DFT results

According to optPBE-vdW, Ti2Zn intermetallic in P-62m (same cell size and shape as Ti2Al) has a theoretical energy band gap of 0.00 eV.
At the DFT-PBEsol level, SrTlClBr2 in P21/m shows a theoretical energy band gap of 3.34 eV.
At the DFT-HSE06 level, TiCrNiAl in F-43m shows a theoretical energy band gap of 0.19 eV.
At the HISS+SOC level, CaLaZnNbO6 in P1 shows a theoretical energy band gap of 5.77 eV.